Q: What does r²SCAN+rVV10 give for the etch step (*N)2SiF2 + HF(g) + H2O(g) → (*N)SiF3 + *NH + H2O(g) (HF breaking the Si-N back bond, with H2O as the proton's relay; once the site has reacted with 1 HF; the site also has a dative bond to *NH2) on β-Si<sub>3</sub>N<sub>4</sub>(0001) with a mixed termination of 6.0 NH and 6.0 F per nm² (1.50 nm² surface cell)?
A: The Si-F distance at the transition state (a bond that the reaction forms) is 2.23 Å, the O-H distance at the transition state (a bond that the reaction forms) is 1.27 Å, the N-H distance at the transition state (a bond that the reaction forms) is 1.42 Å, the F-H distance at the transition state (a bond that the reaction breaks) is 1.07 Å, the O-H distance at the transition state (a bond that the reaction breaks) is 1.05 Å and the Si-N distance at the transition state (a bond that the reaction breaks) is 2.09 Å.